Simulation summary

LaF3(0001), ligand transfer F* + TiBr4 → Br* + TiFBr3, which hands Br to a top La atom (originally bonded to 9 F), 1.33 nm² cell by r2SCAN+rVV10 (remark: other bonds change too) => length of the new Br-La bond in the product 3.08 Å